Computed values

According to r2SCAN on HSE06 geometries, nitrogen incorporated on the oxygen sublattice paired with nitrogen incorporated on the oxygen sublattice in hexagonal germanium dioxide (charge +1, spin 1/2, about C1 symmetry, nucleus: Ge with 3 O at 1.71 to 1.74 Å and 1 N at 1.92 Å, 2.72 Å from the atom with the most spin) (remark: the isotropic part lacks core polarization) has an isotropic ⁷³Ge hyperfine constant of 7.76 MHz and a ⁷³Ge axial hyperfine parameter b (defined by A∥ = a + 2b) of 0.43 MHz. At the DD-PBE0 on HSE06 geometries level, a lattice vacancy paired with a fluorine interstitial in germanium-I (at the measured lattice, charge 0, spin 1/2, about Cs symmetry, nucleus: Ge with 4 Ge at 2.45 Å, 4.0 Å from the atom with the most spin) (remark: sensitive to the k-mesh; rough, as it's sensitive to the k-mesh; the isotropic part lacks core polarization) shows an isotropic ⁷³Ge hyperfine constant of -18.6 MHz and a ⁷³Ge axial hyperfine parameter b (defined by A∥ = a + 2b) of -2.24 MHz.